First-principles data

Task: estimate the DFT-PBEsol result for N-phase NaNbO3.
Answer: formation energy -2.6 eV per atom
Experiment gives NaNbO3 (Pbcm) a formation enthalpy of -1315.9 kJ/mol, or -2.7277 eV/atom (298 K).

Q: What does rVV10 give for GeSc4Te7 (P-3m1)?
A: The formation energy is -1.0 eV per atom.

Task: estimate the PET-OMat-S (machine-learned potential) result for C5 Si5 Sn1 V1 (Cm).
Answer: formation energy 0.2 eV per atom

Task: estimate the DFT-PBEsol result for Ga2 In3 N6 Sc1 (Cm).
Answer: formation energy -0.4 eV per atom

Q: What does DFT-PBE give for Cu1 Rb5 Se3 (P-62m)?
A: The formation energy is -0.8 eV per atom.

Task: estimate the DFT (LDA) result for Ag1 Co2 Sn1 (Pmm2) (remark: doubtful: it includes the strain energy of another functional's geometry).
Answer: formation energy 0.2 eV per atom

Task: estimate the DFT-PBEsol result for AgAu3InBi (P-6m2) (remark: doubtful: it includes the strain energy of another functional's geometry).
Answer: formation energy 0.1 eV per atom

Q: What does SevenNet-0 (machine-learned potential) give for A15 V3Pb?
A: The formation energy is 0.3 eV per atom.

Task: estimate the MACE-MPA-0 (machine-learned potential) result for Au3 Ga1 Sb1 Zn3 (R3m).
Answer: formation energy -0.1 eV per atom

Q: What does DFT-PBE give for N7 Sc4 Y3 (C2/m)?
A: The formation energy is -1.8 eV per atom.

Q: What does DFT-PBE give for Al1 N2 Y1 (P4/mmm) (remark: doubtful: it includes the strain energy of another functional's geometry)?
A: The formation energy is -1.0 eV per atom.

Task: estimate the DFT-PBE result for Hf1 N3 Nb1 Ti1 (I4mm).
Answer: formation energy -1.5 eV per atom

Task: estimate the DFT (r2SCAN) result for Ge4 S2 Se1 Te1 (Cm) (remark: doubtful: it includes the strain energy of another functional's geometry).
Answer: formation energy -0.2 eV per atom

Task: estimate the DFT-PBEsol result for Lu1 Nb1 O4 (P-4m2) (remark: doubtful: it includes the strain energy of another functional's geometry).
Answer: formation energy -3.1 eV per atom

Q: What does DFT-PBE give for Mg2 O6 Si1 Ti1 (Cm)?
A: The formation energy is -2.7 eV per atom.

Task: estimate the DFT-PBE result for Fe4 Pb4 Tb3 (Immm).
Answer: formation energy 0.0 eV per atom

Task: estimate the DFT-PBE result for Cd9 Ga3 V2 (P-3m1).
Answer: formation energy 0.0 eV per atom

Task: estimate the DFT-PBE result for La1 Pt2 Zn1 (P6_3/mmc) (remark: doubtful: it includes the strain energy of another functional's geometry).
Answer: formation energy -0.9 eV per atom

Task: estimate the PW91 result for Cl6 In1 Li1 Rb2 (P4/mmm) (remark: doubtful: it includes the strain energy of another functional's geometry).
Answer: formation energy -1.6 eV per atom

Task: estimate the SevenNet-0 (machine-learned potential) result for Al1 Ga3 P4 (Cm).
Answer: formation energy -0.5 eV per atom

Q: What does DFT (LDA) give for ScMn2 (P63/mmc)?
A: The formation energy is -0.2 eV per atom.

Q: What does DFT-PBE give for Cd2 Se3 Te1 Zn2 (Pmm2)?
A: The formation energy is -0.6 eV per atom.

Task: estimate the DFT-PBE result for Ge2 Li1 O6 Os1 (Fm-3m).
Answer: formation energy -0.9 eV per atom

Task: estimate the DFT-PBE result for B20 CoSi.
Answer: formation energy -0.6 eV per atom
Measurements on CoSi (P213) find a formation enthalpy of -100 kJ/mol (298 K).